## AuAs2Te (space group #10)
r2SCAN results
mean Bader basin volume V_Bader of Au: 22.2 Å^3
mean Bader basin volume V_Bader of As: 20.8 Å^3
mean Bader basin volume V_Bader of Te: 26.7 Å^3

## Na(N2H4)2(BH4) (space group #9)
r2SCAN results
mean Bader basin volume V_Bader of Na: 9.2 Å^3
mean Bader basin volume V_Bader of B: 4.0 Å^3
mean Bader basin volume V_Bader of N: 15.2 Å^3
mean Bader basin volume V_Bader of H: 6.3 Å^3

## CsAlTe3 (space group #14)
r²SCAN+rVV10 results
mean Bader basin volume V_Bader of Cs: 41.8 Å^3
mean Bader basin volume V_Bader of Al: 7.9 Å^3
mean Bader basin volume V_Bader of Te: 48.9 Å^3

## DyPdAs (space group #62)
r2SCAN results
mean Bader basin volume V_Bader of Dy: 16.0 Å^3
mean Bader basin volume V_Bader of Pd: 19.4 Å^3
mean Bader basin volume V_Bader of As: 21.9 Å^3

## Zr10Zn3Bi3 (space group #189)
r2SCAN results
mean Bader basin volume V_Bader of Zr: 19.0 Å^3
mean Bader basin volume V_Bader of Zn: 23.2 Å^3
mean Bader basin volume V_Bader of Bi: 30.8 Å^3

## C18H16ClNO (space group #4)
r²SCAN+rVV10 results
mean Bader basin volume V_Bader of C: 10.4 Å^3
mean Bader basin volume V_Bader of H: 6.8 Å^3
mean Bader basin volume V_Bader of O: 13.3 Å^3
mean Bader basin volume V_Bader of N: 10.7 Å^3
mean Bader basin volume V_Bader of Cl: 30.3 Å^3

## Cu6ZnIn (space group #25)
r2SCAN results
mean Bader basin volume V_Bader of Cu: 12.5 Å^3
mean Bader basin volume V_Bader of Zn: 12.2 Å^3
mean Bader basin volume V_Bader of In: 15.8 Å^3

## NaCrGeS3 (space group #11)
r²SCAN+rVV10 results
mean Bader basin volume V_Bader of Na: 9.1 Å^3
mean Bader basin volume V_Bader of Cr: 9.7 Å^3
mean Bader basin volume V_Bader of Ge: 19.0 Å^3
mean Bader basin volume V_Bader of S: 27.1 Å^3

## Sc3RuC4 (space group #71)
r2SCAN results
mean Bader basin volume V_Bader of Sc: 9.4 Å^3
mean Bader basin volume V_Bader of Ru: 16.3 Å^3
mean Bader basin volume V_Bader of C: 11.9 Å^3

## Ba2CuAu (space group Pmc21)
r2SCAN results
mean Bader basin volume V_Bader of Ba: 32.5 Å^3
mean Bader basin volume V_Bader of Cu: 29.4 Å^3
mean Bader basin volume V_Bader of Au: 37.1 Å^3

## NaBaInTe3 (space group #11)
r²SCAN+rVV10 results
mean Bader basin volume V_Bader of Na: 10.8 Å^3
mean Bader basin volume V_Bader of Ba: 29.7 Å^3
mean Bader basin volume V_Bader of In: 24.1 Å^3
mean Bader basin volume V_Bader of Te: 51.6 Å^3

## V2GaGe2 (space group #64)
r2SCAN results
mean Bader basin volume V_Bader of V: 10.9 Å^3
mean Bader basin volume V_Bader of Ga: 16.0 Å^3
mean Bader basin volume V_Bader of Ge: 18.5 Å^3

## Sr2AgAu4Ga3 (space group #115)
r2SCAN results
mean Bader basin volume V_Bader of Sr: 19.1 Å^3
mean Bader basin volume V_Bader of Ag: 20.8 Å^3
mean Bader basin volume V_Bader of Au: 26.9 Å^3
mean Bader basin volume V_Bader of Ga: 17.2 Å^3

## CrPd5Bi (space group #123)
r2SCAN results
mean Bader basin volume V_Bader of Cr: 10.9 Å^3
mean Bader basin volume V_Bader of Pd: 17.5 Å^3
mean Bader basin volume V_Bader of Bi: 22.1 Å^3

## Rh3Bi2As (space group Cmc21)
r2SCAN results
mean Bader basin volume V_Bader of Rh: 17.6 Å^3
mean Bader basin volume V_Bader of Bi: 22.9 Å^3
mean Bader basin volume V_Bader of As: 16.0 Å^3

## Ti4MnPd3 (space group #123)
r2SCAN results
mean Bader basin volume V_Bader of Ti: 10.5 Å^3
mean Bader basin volume V_Bader of Mn: 16.0 Å^3
mean Bader basin volume V_Bader of Pd: 20.5 Å^3